DFT results

At the PET-OMat-S (machine-learned potential) level, ordered Zr₀.₅Ti₁.₅Ni₂InSb (C2, #5) shows an atomic volume of 18.0 Å^3/atom.